Computed values

Calculations on the etch step (*Si)3SiBr + H2O(g) → (*Si)2SiBr(OH) + *SiH (H2O breaking the Si-Si back bond) on Si(111), with one Br on each top Si atom (1.15 nm² cell) with HSE06-D3(BJ)//r²SCAN+rVV10 with a CCSD(T) cluster correction (remark: r2SCAN+rVV10 missed its lab check on barriers; a higher saddle may lie on the way) yield an activation energy from the adsorbed state of 2.98 eV, a transition state energy E_TS referenced to the free reactants of 2.92 eV, a ΔE‡_rev of 2.09 eV and an overall barrier height (largest energy of any state relative to any preceding state) of 2.98 eV.

With RPBE on rescaled rev-vdW-DF2 geometries, we obtain for Hf_W in W(100) (site depth 3.1 Å) (remark: the same calculation in rev-vdW-DF2 missed its lab check on pure metals) a Hf-for-W substitution energy vs. solid hafnium and tungsten of -0.13 eV and a segregation energy ΔE_seg referenced to a like site 4.6 Å beneath the surface (negative values favour this site) of -0.36 eV.

With scalar-relativistic MP2, we obtain for a neutral Na atom interacting with a neutral Os atom in vacuum (lowest state found, E(AB) − E(A) − E(B)) (remark: not checked against measurements; lacks spin-orbit coupling, which matters here) an E_int at R = 1.5 Å of 11.46 eV, an E_int at R = 1.6 Å of 7.915 eV, an E_int at R = 1.8 Å of 3.350 eV, an E_int at R = 2 Å of 1.015 eV, an E_int at R = 2.2 Å of -0.148 eV and an E_int at R = 2.4 Å of -0.679 eV.

With ωB97M-V//ωB97X-D3(BJ), we obtain for the gas-phase dissociation GeCl(NH2)⁺ → GeCl⁺ + NH2 (remark: not checked against measurements) a 0 K dissociation energy of 1.55 eV.

With optB88-vdW//rev-vdW-DF2, we obtain for the reaction CH3C(O)NCH2* + O* → CH3C(O)NCH* + OH* on Rh(111) (remark: not checked against measurements) a reaction energy at infinite separation of the adsorbed species of 0.45 eV.

With LDA on r²SCAN+rVV10 geometries, we obtain for a short-circuited SrRuO3/PbTiO3/SrRuO3 (001) capacitor with a tetragonal P4mm film and SrO-terminated electrodes (17-cation-layer film, TiO2 termination, biaxial epitaxial strain of -2%, SrRuO3 (cubic perovskite) strained to the film lattice, abrupt monodomain model) (remark: the same calculation in r2SCAN+rVV10 missed its lab check; sensitive to spin; carriers spilled into the film in r2SCAN+rVV10, so barriers and fields reflect a pinned band edge, not the interface; includes any change in the interface's bonding) a change in electron barrier height on polarisation reversal (pointing away from the electrode minus towards it) of 1.86 eV.

With PBEsol ΔSCF on r²SCAN+rVV10 geometries, we obtain for an F atom (bonded to P; accepting 2 H bonds from O; one of 4 alike) of intact adsorbed PF5 on hydroxylated α-Al2O3(0001) surface with 15.3 bridging OH groups per nm² (adsorbate coverage of 0.73 per nm²) (remark: not checked against measurements; at best metastable, as a reacted form is lower; a bond of the surface opens) a F 1s XPS chemical shift with respect to the F atom of gas-phase PF5 that is bound to P and lies 1.54 Å from its non-hydrogen neighbour of -4.34 eV.

Calculations on a 4-atom Ru cluster on Cu(111) (lowest flat-lying form) with r²SCAN+rVV10 (remark: its magnetic state differs between methods) yield a shortest Ru-Ru distance in the cluster of 2.32 Å, a nearest-neighbor distance to a surface Cu atom of 2.49 Å, a Σq_Bader over the cluster atoms of 0.00 e, a μ_spin(cluster), Hirshfeld of 5.6 Bohr magnetons and an energy to detach the cluster from the support with its shape held frozen (positive if bound) of 8.87 eV.

Calculations on Hf–O bond cleavage in the hafnium silicate cluster model HfF3–OSi(OH)3 by aqueous H2O2 with the reagent's O–O bond left intact (3 extra explicit H2O, [etchant] = 1 M, incoming ligand coordinates to the metal first) with B3LYP-D4/C-PCM (remark: this method missed its lab check; the metal has fewer neighbors than in many solids, so may react far more easily than its film; the metal may hold too few waters; ωB97M-V's barriers on metals are below measured ones; forms with a further bridge, which can be much lower, were left out) yield an increase in Gibbs energy at 25 °C across the pair of points setting the barrier in ωB97M-V of 68.9 kJ/mol.

With r²SCAN on r²SCAN+rVV10 geometries, we obtain for a C atom (in C5H9N2, which has no bond to the surface; bonded to H, C and N; one of 2 alike) of reacted 1,3-dimethylimidazol-2-ylidene (turned into C5H9N2 (with H from the slab, with no bond to the surface)) on Si0.5Ge0.5(100)-(2×1), with one H on each dimer atom (coverage 0.82 per nm²) (remark: one random arrangement of the alloy; other products may be lower) a Bader atomic charge q(C) in the electronic ground state of 0.46 e, a final-state partial charge on C from Bader analysis, including the charge of the core hole of -0.81 e and a screening electrons gained by the adsorbate with the core hole (Bader count, which overstates charge transfer) of 0.37.

With CCSD(T)//PBE0-D3(BJ), we obtain for the gas-phase reaction Ti(iBu)Cl3 → TiHCl3 + Me2C=CH2 (remark: not checked against measurements) a ΔH_rxn at 298 K of 133.0 kJ/mol.

With optB88-vdW on rev-vdW-DF2 geometries, we obtain for an ordered monolayer of the thiol C6H6S (R-SH → RS* + ½ H2, R = phenyl) on clean Mo(110) (Γ = 3.58 molecules nm⁻², 1/cell) (remark: this kind of calculation missed its lab check; such changes were mostly too negative; noisy by about 0.05 eV) a Φ_coated − Φ_uncoated of -1.11 eV.

With rev-vdW-DF2, we obtain for the reaction Sc(Me-amd)Cp2(g) + Al(N(CH3)2)3(g) → ScAl(s) + 3 CH3NCH2(g) + 6 C2H2(g) + 2 HCN(g) + 4 H2(g) (Me-amd: N,N'-dimethylacetamidinate) (remark: this method missed its lab check, putting depositions too far uphill) a reaction energy from total electronic energies of 24.40 eV, a ΔG at 200 °C with each gas at 1 bar of 13.13 eV, a ΔG at 300 °C with each gas at 1 bar of 11.15 eV and a ΔG at 400 °C with each gas at 1 bar of 9.15 eV.

Calculations on the reaction ZnEt2 → C4H9Zn* + H* (by C-H scission, with the H going to the surface's N; ZnEt2 = diethylzinc) on clean TiN(100) (surface cell area 1.16 nm²) with RPBE//r²SCAN+rVV10 (remark: r2SCAN+rVV10 missed its lab check on barriers) yield an activation barrier from the adsorbed state of 1.56 eV and a ΔE_TS (vs. separated reactants) of 1.90 eV.

With ωB97M-V//PBE0-D3(BJ), we obtain for the gas-phase reaction AlCl2(OEt) → AlHCl2 + MeCHO (remark: not checked against measurements; the saddle lies below the separated products) a ΔH‡_298K for a single step of 142.1 kJ/mol, a ΔG‡ (298 K, 1 bar), one step of 145 kJ/mol, a ΔG‡ (500 K, 1 bar), one step of 146 kJ/mol and a ΔG‡ (700 K, 1 bar), one step of 147 kJ/mol.

With transition-state theory on r²SCAN+rVV10, we obtain for the reaction Si-H + HBr → Si-Br + H2 of one molecule with one Si-H bond in amorphous SiCN:H with a hydrogen content of 39 at.% (simulation cell Si36N22C28H54) (at a representative 1.5 Å Si–H bond, with the attacked Si coordinated by 1 H, 1 N and 2 C, and the leaving H by 1 Si) (remark: not checked against measurements; the glass is a bond-switching model; no tunnelling or back reaction) a log10 of the attempt frequency in s⁻¹ at 25 °C, including the zero-point energy factor of 13.5, a log10 rate coefficient (s⁻¹, molecule already at the bond, 400 °C) of 4.4, a log₁₀ k_eff (effective rate per bond in s⁻¹, equilibrium with 1 bar gas, 400 °C) of 1.0, a log10 of the attempt frequency in s⁻¹ at 400 °C, including the zero-point energy factor of 13.5, a log10 rate coefficient (s⁻¹, molecule already at the bond, 900 °C) of 8.3 and a log₁₀ k_eff (effective rate per bond in s⁻¹, equilibrium with 1 bar gas, 900 °C) of 3.7.